MgCo₆AsP₃ (space group P-6m2), manganese dopant on a cobalt site (4-fold site), 1 out of 18 by PBEsol → substitution energy E_sub 0.42 eV
(010) Au₂GeBi₂ surface (space group P-1), slab thickness = 6.0 Å by LDA (remark: doubtful) → near-Fermi-level density of states (DOS, window half-width ≈ 0.2 eV) 0.508 states/eV per atom